Calculated properties

We ran r2SCAN meta-GGA on Rh3GeBi2(100) surface (space group #36) (5.8 Å thin film) and found that its E_surf is 0.77 J m⁻².
We ran HSE06+D3 on a 2D form of MoSSe (space group #59) (1L) and found that its mean NN distance is 2.422 Å, its thickness excluding van der Waals radii is 3.344 Å, its a is 3.201 Å and its unit-cell parameter b is 5.535 Å.
We ran DFT (PBEsol) on Li substituting for Cu (site 2 of 5) in NiAg2Cu5 (space group R3m) (20% Li) and found that its near-Fermi-level density of states (DOS, window half-width ≈ 0.4 eV) is 0.450 states/eV per atom, its spin polarisation in the vicinity of the Fermi level is -6.59 %, its M_tot per cell is 0.102 μ_B and its maximum site-projected spin moment is 0.125 μ_B.
We ran HSE06 hybrid DFT on neutral antisite Fe on the Zn sublattice in MnFe2ZnN (space group #123) (relative to the pure elements, supercell of 30 atoms) (remark: doubtful: it includes the strain energy of another functional's geometry) and found that its energy of formation is 0.00 eV.
We ran SOGGA11 on LaYZn4Ga4 (space group #65) and found that its average volume per atom is 20.1 Å³ per atom.
When Fe2ZrSi2 (space group #139) is calculated with r2SCAN meta-GGA, the near-Fermi-level density of states (DOS, window half-width ≈ 0.2 eV) is 0.657 states/eV per atom.
When Os2AlInO8 (space group P-1) is calculated with MACE-MPA-0 (machine-learned potential), the formation energy per atom is -1.63 eV atom⁻¹.
When Cs3RbGd4Se8 (space group #166) is calculated with PET-OMat-S (machine-learned potential), the average volume per atom is 33.4 Å³ per atom.
When AgIn2AsSe2 (space group #119) is calculated with PET-OMAD-S (machine-learned potential), the incompressibility is 52 GPa.
When neutral interstitial Cu in Hf3Ta2S5Se5 (space group #156) (cell size N_atoms = 45) is calculated with rev-vdW-DF2, the near-Fermi-level density of states (DOS, window half-width ≈ 0.4 eV) is 0.367 states/eV per atom.
When Hf replacing La in LaNi4Si (space group #65) (on 1 of 6 sublattice sites) is calculated with r2SCAN meta-GGA, the a is 5.139 Å, the unit-cell parameter b is 8.154 Å, the lattice constant c is 3.957 Å, the average nearest-neighbor distance at the 18-coordinate dopant site is 2.984 Å and the lattice volume change on a per-atom basis is -2.218 %.
When Si replacing Al (site 2 of 2) in Ag3CuAl2 (space group #156) (on 1 of 8 sublattice sites) is calculated with PET-OMat-S (machine-learned potential), the substitution energy is 0.63 eV.
We ran DFT (PBEsol) on NaLiSeO4 (space group #82) and found that its shear modulus (VRH average) is 9.98 GPa, its modulus of elasticity (Hill average) is 27.16 GPa, its C11 is 49.78 GPa, its C12 is 28.15 GPa and its C13 is 27.32 GPa.
When MnAuO3 (space group P21/m) is calculated with r2SCAN meta-GGA (remark: not the ground state), the electron effective mass m* is 1.31 m0.
When SrTiSn3 (space group #194) is calculated with HSE06 hybrid DFT (remark: doubtful: it includes the strain energy of another functional's geometry), the formation energy per atom is -0.42 eV atom⁻¹.
We ran DD-r2SCANH on ordered MoS0.5Te1.5 (space group #31) and found that its theoretical E_gap is 1.00 eV.
We ran MGGAC on a sheet of HfZr3S8 (space group P2/m) (2 layers) and found that its ionisation energy is 7.18 eV.
We ran DFT (PBEsol) on Ag replacing Ti in B2 TiCo (dopant: Ag, 12.5%) and found that its near-Fermi-level density of states (DOS, window half-width ≈ 0.4 eV) is 0.956 states/eV per atom, its spin polarisation in the vicinity of the Fermi level is 10.76 %, its M_tot per cell is 3.391 μ_B and its maximum site-projected spin moment is 0.501 μ_B.
We ran OFR2 on a neutral Sc vacancy (next to 3 S and 2 Se) in Sc8Se3S4 (space group #12) (cell size N_atoms = 30) and found that its near-Fermi-level density of states (DOS, window half-width ≈ 0.4 eV) is 0.505 states/eV per atom.
When Y4N2Br3Cl3 (space group Cm) is calculated with DFT (PBEsol), the average volume per atom is 24.1 Å³ per atom.
We ran HSE06 hybrid DFT on the (010) surface of OsBiSe (space group P21/c) (16.0 Å film) and found that its theoretical E_gap is 0.42 eV.
We ran mBEEF on BaPtNiAl5(100) surface (space group #44) (4.1 Å thin film) and found that its work function φ is 3.20 eV.
When O replacing P (next to 3 Ca and 4 Zn) in Ca2Zn2P3 (space group #2) (on 1 of 12 sublattice sites) is calculated with CAM-B3LYP (remark: doubtful: a missing or small moment may come from starting with too little spin, or none), the theoretical largest gap near EF is 1.223 eV, the theoretical HOMO-LUMO gap is 0.000 eV, the M_tot per cell is 0.000 μ_B and the maximum site-projected spin moment is 0.000 μ_B.
We ran DFT-LDA on HfTi2V2N5(110) surface (space group #139) (6.3 Å thin film) and found that its near-Fermi-level density of states (DOS, window half-width ≈ 0.2 eV) is 0.646 states/eV per atom.